## In1 Te2 Y1 (space group P4/mmm, No. 123)
SevenNet-0 (machine-learned potential) results
θ$_{D}$ from the mean sound velocity: 164.4 K

## As1 I6 In1 Li2 (space group R$\bar{3}$, No. 148)
GGA-PBEsol results
θ$_{D}$ from the mean sound velocity: 136.1 K

## Mg4 S2 Se1 Te1 (space group P3m1, No. 156)
GGA-PBEsol results
θ$_{D}$ from the mean sound velocity: 250.2 K

## Sc5BiSe4 (space group Immm)
r²SCAN results
θ$_{D}$ from the mean sound velocity: 324.8 K

## TiVGe2Si2 (space group F222)
GGA-PBEsol results
θ$_{D}$ from the mean sound velocity: 603.5 K

## Pd1 Pt1 Si2 (space group Pmc2$_{1}$, No. 26)
GGA-PBEsol results
θ$_{D}$ from the mean sound velocity: 368.4 K

## Al1 Fe6 Ir1 (space group R$\bar{3}$m, No. 166)
GGA-PBEsol results
θ$_{D}$ from the mean sound velocity: 426.8 K

## Sc3Au2Zn2Sn2 (space group Cm)
r²SCAN results
θ$_{D}$ from the mean sound velocity: 278.1 K

## Cr2 Pt1 Ru1 (space group Pmmm, No. 47)
SevenNet-0 (machine-learned potential) results
θ$_{D}$ from the mean sound velocity: 298.1 K

## Al1 As3 Ga4 N2 (space group Imm2, No. 44)
PET-MAD-S 1.6 (machine-learned potential) results
θ$_{D}$ from the mean sound velocity: 420.5 K

## Rb2AsSnH (space group P21/m)
r²SCAN results
θ$_{D}$ from the mean sound velocity: 156.4 K

## Cu2Ag (space group I4/mmm), on the lattice of Pd2Ag
GGA-PBEsol results
θ$_{D}$ from the mean sound velocity: 230.7 K

## Au3 Cu2 Sn1 (space group Cmmm, No. 65)
HSE12s results
θ$_{D}$ from the mean sound velocity: 150.3 K

## Ru3 Ta1 (space group I4/mmm, No. 139)
r²SCAN results
θ$_{D}$ from the mean sound velocity: 431.2 K

## Cs1 K1 Li1 Sb1 (space group P2$_{1}$/m, No. 11)
AM05 results
θ$_{D}$ from the mean sound velocity: 146.7 K

## Rb2NiCl5 (space group I4mm)
r²SCAN results
θ$_{D}$ from the mean sound velocity: 169.4 K

## Cu1 Mo1 O4 (space group Cmmm, No. 65)
HSE results
θ$_{D}$ from the mean sound velocity: 472.7 K

## Al1 Nb1 Ru1 (space group Pmma, No. 51)
GGA-PBEsol results
θ$_{D}$ from the mean sound velocity: 417.1 K

## Cd1 Cu2 Sn1 Te4 (space group Aem2, No. 39)
r²SCAN results
θ$_{D}$ from the mean sound velocity: 176.8 K

## N1 Sc2 Te1 (space group P4/mmm, No. 123)
r²SCAN results
θ$_{D}$ from the mean sound velocity: 438.8 K

## Au1 Ba1 O2 (space group Cmmm, No. 65)
r²SCAN results
θ$_{D}$ from the mean sound velocity: 227.1 K

## Y$_{2}$S$_{3}$ (yttrium sulfide) (space group P2$_{1}$/m, No. 11), at the lattice parameters of Bi$_{2}$S$_{3}$
SOGGA results
θ$_{D}$ from the mean sound velocity: 257.7 K

## CsKInBi (space group R3m)
GGA-PBEsol results
θ$_{D}$ from the mean sound velocity: 95.81 K

## CaB2Se4 (space group Cccm)
r²SCAN results
θ$_{D}$ from the mean sound velocity: 311.1 K